DFT results

## orthorhombic ordered Ge₀.₂₅Si₀.₇₅ (space group Fmm2, orthorhombic), under uniaxial strain of +2% in the [100] direction
GFN1-xTB (tight binding) results
elastic strain energy: 3.269 meV/atom
σ (uniaxial, tension positive): 2.157 GPa

## trigonal intermetallic Ni₂Ga₃ (space group P3̄m1, trigonal), +1% (0001) biaxial strain
PBEsol results
remark: doubtful
elastic strain energy: 2.519 meV/atom

## trigonal GaHSiSr (space group P3m1, trigonal), +2.4% (0001) biaxial strain
PET-OMat-S (machine-learned potential) results
elastic strain energy: 9.765 meV/atom
avg. in-plane stress (+ = tension): 3.284 GPa

## rutile F₂Mg (space group P4₂/mnm, tetragonal), under uniaxial strain of -1% in the [001] direction
PET-MAD-S 1.6 (machine-learned potential) results
elastic strain energy: 0.617 meV/atom
σ (uniaxial, tension positive): -1.801 GPa

## rhombohedral ordered Sc₀.₅Al₀.₅N (space group R3m, rhombohedral), +1.6% strain along the [11̄00] axis, no transverse cell relaxation
PET-MAD-S 1.6 (machine-learned potential) results
elastic strain energy: 2.865 meV/atom
σ (uniaxial, tension positive): 4.493 GPa

## tetragonal Al₂BGaN₄ (space group I4̄2m, tetragonal), +1.6% biaxial strain parallel to (100), zero out-of-plane strain
PET-MAD-S 1.6+D3(BJ) (machine-learned potential) results
elastic strain energy: 7.618 meV/atom
avg. in-plane stress (+ = tension): 7.905 GPa

## HfSiC2 (space group R3m), -1% uniaxial strain along [0001]
optB88-vdW results
elastic strain energy: 1.332 meV/atom
σ (uniaxial, tension positive): -3.239 GPa

## rock-salt CTa (space group Fm3̄m, cubic), +1.6% biaxial strain parallel to (001), zero out-of-plane strain
MACE-MPA-0 (machine-learned potential) results
elastic strain energy: 15.86 meV/atom
avg. in-plane stress (+ = tension): 13.57 GPa

## Ti (space group Fm-3m), +1.6% biaxial strain in the (111) plane
PET-OMAD-S (machine-learned potential) results
elastic strain energy: 4.646 meV/atom
avg. in-plane stress (+ = tension): 2.801 GPa

## hexagonal Na₃P, -1% (0001) biaxial strain
PET-MAD-S 1.6 (machine-learned potential) results
elastic strain energy: 1.113 meV/atom
avg. in-plane stress (+ = tension): -0.792 GPa

## rhombohedral Al₄C₃ (space group R3̄m, rhombohedral), +1% (0001) biaxial strain
PBE results
elastic strain energy: 2.934 meV/atom
avg. in-plane stress (+ = tension): 3.996 GPa

## zinc-blende ZnS (space group F-43m), +3% biaxial strain in the (001) plane, other dimensions held
Stillinger-Weber (force field) results
elastic strain energy: 16.61 meV/atom
avg. in-plane stress (+ = tension): 4.347 GPa

## zinc-blende BP (space group F-43m), +1.5% uniaxial strain along [111], other dimensions held
GFN1-xTB (tight binding) results
elastic strain energy: 3.075 meV/atom
σ (uniaxial, tension positive): 5.407 GPa

## tetragonal O₃PbTi, -2% (001) biaxial strain
LAK results
elastic strain energy: 4.020 meV/atom
avg. in-plane stress (+ = tension): -2.886 GPa

## tetragonal ordered Mg₀.₅Zn₀.₅O (space group P4/mmm, tetragonal), +2.4% biaxial strain parallel to (110), zero out-of-plane strain
rigid-ion Morse (force field) results
elastic strain energy: 12.55 meV/atom
avg. in-plane stress (+ = tension): 8.336 GPa

## hexagonal close-packed Zr, under uniaxial strain of +1.2% in the [112̄0] direction
MEAM (force field) results
elastic strain energy: 1.083 meV/atom
σ (uniaxial, tension positive): 1.231 GPa

## CuAu-ordered In₀.₅Ga₀.₅P, -1.5% (001) biaxial strain
PET-OMat-S+D3(BJ) (machine-learned potential) results
elastic strain energy: 3.401 meV/atom
avg. in-plane stress (+ = tension): -1.642 GPa

## rhombohedral GeTe, +2% biaxial strain parallel to (0001), zero out-of-plane strain
PBEsol results
elastic strain energy: 7.843 meV/atom
avg. in-plane stress (+ = tension): 2.270 GPa

## hexagonal CW (space group P6̄m2, hexagonal), under uniaxial strain of -1.2% in the [0001] direction
MACE-MPA-0 (machine-learned potential) results
elastic strain energy: 3.531 meV/atom
σ (uniaxial, tension positive): -9.146 GPa

## 6H-SiC (space group P63mc), +0.8% biaxial strain in the (11-20) plane
MEAM (force field) results
elastic strain energy: 1.971 meV/atom
avg. in-plane stress (+ = tension): 3.775 GPa

## tetragonal platinum sulfide (PtS) (space group P4₂/mmc, tetragonal), -4.5% (001) biaxial strain
PET-OMat-S (machine-learned potential) results
elastic strain energy: 33.52 meV/atom
avg. in-plane stress (+ = tension): -6.439 GPa

## rock-salt PbSe, -1.5% (111) biaxial strain
PBEsol results
elastic strain energy: 2.825 meV/atom
avg. in-plane stress (+ = tension): -1.045 GPa

## NaCl-type BaSe, under uniaxial strain of -3% in the [111] direction
LDA+SOC results
elastic strain energy: 3.844 meV/atom
σ (uniaxial, tension positive): -1.145 GPa

## cubic zinc telluride (ZnTe) (space group F4̄3m, cubic), -1.5% (110) biaxial strain
bond-order (force field) results
elastic strain energy: 3.547 meV/atom
avg. in-plane stress (+ = tension): -1.378 GPa

## cubic antiperovskite ClNa₃O, +0.5% (001) biaxial strain
PET-MAD-S 1.6 (machine-learned potential) results
elastic strain energy: 0.229 meV/atom
avg. in-plane stress (+ = tension): 0.417 GPa

## GaAlN2 (space group P4/mmm), +1.2% biaxial strain in the (001) plane
PET-OMat-S (machine-learned potential) results
elastic strain energy: 2.779 meV/atom
avg. in-plane stress (+ = tension): 3.991 GPa

## beta-BaCu₂S₂, +1.5% (001) biaxial strain
PET-MAD-S 1.6 (machine-learned potential) results
elastic strain energy: 3.275 meV/atom
avg. in-plane stress (+ = tension): 1.765 GPa

## bcc Ta, -0.5% (001) biaxial strain
PET-MAD-S 1.6 (machine-learned potential) results
elastic strain energy: 0.251 meV/atom
avg. in-plane stress (+ = tension): -0.501 GPa

## fluorite-type Cl₂Sr (space group Fm3̄m, cubic), under uniaxial strain of -4.5% in the [111] direction
PBE results
elastic strain energy: 4.599 meV/atom
σ (uniaxial, tension positive): -1.171 GPa

## silver subfluoride (Ag₂F), under uniaxial strain of +1% in the [11̄00] direction
MACE-MPA-0 (machine-learned potential) results
elastic strain energy: 0.248 meV/atom
σ (uniaxial, tension positive): 0.518 GPa

## AlB2-type NbB2 (space group P6/mmm), +2% biaxial strain in the (11-20) plane, other dimensions held
CHGNet 0.3.0 (machine-learned potential) results
elastic strain energy: 12.86 meV/atom
avg. in-plane stress (+ = tension): 9.645 GPa

## hexagonal Be (space group P6₃/mmc, hexagonal), under uniaxial strain of +2.4% in the [0001] direction
PBEsol results
remark: doubtful
elastic strain energy: 5.409 meV/atom